Simulation summary

r2SCAN meta-GGA gives β-SiC an energy difference ΔE with respect to the R3m phase of 0.13 meV per atom.